Simulation summary

diamond cubic silicon [Fd-3m], Ge_Si–V_Si, charge -1, spin 3/2, about C3v symmetry, nucleus: Si with 4 Si at 2.36 to 2.37 Å, 2.36 Å from the atom with the most spin, mean of 6 alike by HSE (remark: the ground state is unsure; the isotropic part lacks core polarization) -> smallest-magnitude principal value of the ²⁹Si hyperfine tensor -2.20 MHz, ²⁹Si principal hyperfine coupling constant (intermediate in magnitude) -2.77 MHz, largest-magnitude principal value of the ²⁹Si hyperfine tensor -6.38 MHz